First-principles data

caesium hexafluoroosmate(V) (space group R-3, no. 148) by PET-OMat-S (machine-learned potential) -> volume 19.5 A^3/atom